Computed values

Task: estimate the HSE06+D3(BJ) result for Zr$_2$PS$_2$ [C2/m].
Answer: mean atomic volume 19.6 Å^3/atom